Compound; Space group; Case; Theory; Remark; Result
Cd2SeTe; P3m1; -; DFT (LDA); -; lowest optical phonon frequency at Γ (imaginary shown as negative) 29.45 1/cm
NaLaZr2O6; No. 25; -; SevenNet-0 (machine-learned potential); -; lowest optical phonon frequency at Γ (imaginary shown as negative) 48.23 1/cm
Cd2Zn2S3Se; No. 156; -; PET-OMat-S (machine-learned potential); -; lowest optical phonon frequency at Γ (imaginary shown as negative) 37.51 1/cm
Cd2InN; No. 63; -; PET-MAD-S 1.6 (machine-learned potential); doubtful: it relaxed to a cell whose proportions differ from the given one's by over 8%; lowest optical phonon frequency at Γ (imaginary shown as negative) -25.58 1/cm
ilmenite-type SnTiO3; No. 148; -; DFT-PBEsol; -; lowest optical phonon frequency at Γ (imaginary shown as negative) 86.99 1/cm
Co6PtNi; No. 123; -; SevenNet-0 (machine-learned potential); -; lowest optical phonon frequency at Γ (imaginary shown as negative) 97.28 1/cm
hexagonal tungsten disulfide; -; +1.5% (0001) biaxial strain; optB88-vdW; -; lowest optical phonon frequency at Γ (imaginary shown as negative) 26.94 1/cm
InAlNSb; No. 160; -; DFT-PBEsol; -; lowest optical phonon frequency at Γ (imaginary shown as negative) 64.65 1/cm
K2ClBr; No. 166; -2% (0001) biaxial strain; vdW-DF2; -; lowest optical phonon frequency at Γ (imaginary shown as negative) 91.52 1/cm
KNaBeF4; P63; -; SevenNet-0 (machine-learned potential); -; lowest optical phonon frequency at Γ (imaginary shown as negative) -31.87 1/cm
Be2RuPt; No. 123; -; DFT-PBE; -; lowest optical phonon frequency at Γ (imaginary shown as negative) 110.1 1/cm
InGaSeTe; No. 160; -; DFT (LDA); -; lowest optical phonon frequency at Γ (imaginary shown as negative) 41.72 1/cm
SnGe2SiO8; No. 5; -; SevenNet-0 (machine-learned potential); -; lowest optical phonon frequency at Γ (imaginary shown as negative) 67.76 1/cm
HgTe; P3221; -; DFT-r2SCAN; -; lowest optical phonon frequency at Γ (imaginary shown as negative) 20.79 1/cm
trigonal tellurium; -; +2% (0001) biaxial strain; DFT (LDA); -; lowest optical phonon frequency at Γ (imaginary shown as negative) 81.37 1/cm
RuMoSi4; No. 67; -; MACE-MPA-0 (machine-learned potential); -; lowest optical phonon frequency at Γ (imaginary shown as negative) 68.58 1/cm
HfSTe; -; nanosheet, in-plane strain: +1%, biaxial; DFT-PBE; -; lowest optical phonon frequency at Γ (imaginary shown as negative) 84.53 1/cm
TiNbMoAl; No. 216; -; PET-OMat-S (machine-learned potential); -; lowest optical phonon frequency at Γ (imaginary shown as negative) 160.8 1/cm
In2GaSb2P; No. 8; -; DFT-PBE; -; lowest optical phonon frequency at Γ (imaginary shown as negative) 45.09 1/cm
Al2PAs; No. 156; -2% (0001) biaxial strain; DFT (LDA); -; "lowest optical phonon frequency at Γ (imaginary shown as negative) 47.69 1/cm; ⟨ε∞⟩ 8.811; zero-frequency electronic refractive index (directional average) 2.968"
PdMg; No. 123; -; DFT-r2SCAN; -; lowest optical phonon frequency at Γ (imaginary shown as negative) 238.4 1/cm
Ge2SSe; -; sheet, +2.4% biaxial strain in its plane; PET-MAD-S 1.6 (machine-learned potential); doubtful: it relaxed to a cell whose proportions differ from the given one's by over 8%; lowest optical phonon frequency at Γ (imaginary shown as negative) 90.40 1/cm
In4AlSb5; No. 82; -; SevenNet-0 (machine-learned potential); -; lowest optical phonon frequency at Γ (imaginary shown as negative) 47.63 1/cm
ZnSnO2; No. 129; -; DFT (LDA); -; lowest optical phonon frequency at Γ (imaginary shown as negative) -108.5 1/cm
MgTi; R-3m; on the lattice of MgHf; DFT-r2SCAN; -; lowest optical phonon frequency at Γ (imaginary shown as negative) 113.5 1/cm
Ba2ScTaO6; P4/mmm; +1.5% uniaxial strain along [100]; DFT-PBEsol; -; lowest optical phonon frequency at Γ (imaginary shown as negative) -140.3 1/cm
Y2ScInN4; I-4m2; -; DFT-PBE; -; lowest optical phonon frequency at Γ (imaginary shown as negative) -31.94 1/cm
2H-germanium; -; -2.25% strain along the [11-20] axis, no transverse cell relaxation; DFT-PBE; -; lowest optical phonon frequency at Γ (imaginary shown as negative) 48.78 1/cm
GeMoCS; No. 187; -; MACE-MPA-0 (machine-learned potential); -; lowest optical phonon frequency at Γ (imaginary shown as negative) -185.1 1/cm
L10 AuCu; P4/mmm; -1% biaxial strain in the (001) plane; DFT (LDA); -; lowest optical phonon frequency at Γ (imaginary shown as negative) 143.2 1/cm
lithium thiophosphate; No. 121; uniaxial strain ε = +1% along [110]; DFT-PBEsol; -; lowest optical phonon frequency at Γ (imaginary shown as negative) 90.78 1/cm
In2Ga3N5; No. 5; -; GFN1-xTB (tight binding); -; lowest optical phonon frequency at Γ (imaginary shown as negative) 100.2 1/cm